Computed values

At the HSE06 level, a vacancy of Al in θ-Al2O3 [C2/m] (charge -2, spin 1/2, on the Al site with 4 O at a mean 1.77 Å, about Cs symmetry, nucleus: Al with 4 O at 1.75 to 1.80 Å, 3.13 Å from the atom with the most spin, mean of 2 alike) shows a ²⁷Al quadrupolar coupling constant of 5.73 MHz, a ηQ of 0.34 and a local spin population from Voronoi analysis of -0.001 electrons.

At the HSE06 level, the As_{N} defect in w-aluminum nitride (charge +3, spin 1/2, about C1 symmetry, nucleus: Al with 3 N at 1.83 to 1.87 Å and 1 As at 2.28 Å, 2.28 Å from the atom with the most spin) shows a ²⁷Al quadrupolar coupling constant of 11.9 MHz, a ηQ of 0.21, a local spin population from Voronoi analysis of 0.002 electrons, a s contribution to the site's PAW-sphere spin magnetisation of -0.002 electrons, an integrated p spin density inside the atomic PAW sphere of -0.003 electrons and a d-orbital spin population in the atom's PAW sphere of 0.001 electrons.

According to DD-PBE0 on HSE06 geometries, Al on Ga's site next to a vacancy of Ga in wurtzite GaN [P63mc] (charge -2, spin 1/2, about C1 symmetry, nucleus: Al with 4 N at 1.80 to 1.92 Å, part of the defect, 3.88 Å from the atom with the most spin) has a ²⁷Al quadrupolar coupling constant of -9.22 MHz and a local spin population from Voronoi analysis of -0.001 electrons.